## AuNa2 (I4/mcm)
PBE results
formation enthalpy: -0.29 eV per atom

## ruthenium diboride (RuB2) (Fddd)
PBE results
formation enthalpy: -0.13 eV per atom

## Sc2SbFeO6 (Cm)
LDA results
remark: doubtful: it includes the strain energy of another functional's geometry
formation enthalpy: -2.50 eV per atom

## GeSb2STe3, sheet
PBEsol results
formation enthalpy: -0.13 eV per atom

## zincblende zinc sulphide (F-43m)
r2SCAN results
formation enthalpy: -0.98 eV per atom
measured: formation enthalpy = -205.98 kJ/mol, or -1.0674 eV/atom (sphalerite, 298.15 K)

## Rb6AuCuO2 (P-6m2)
PBE+D3(BJ) results
remark: doubtful: it includes the strain energy of another functional's geometry
formation enthalpy: -0.51 eV per atom

## ScSi2VO8 (I-4m2)
LDA results
formation enthalpy: -2.95 eV per atom

## LiLaTa2O7 (I-4m2)
AM05 results
remark: doubtful: it includes the strain energy of another functional's geometry
formation enthalpy: -3.09 eV per atom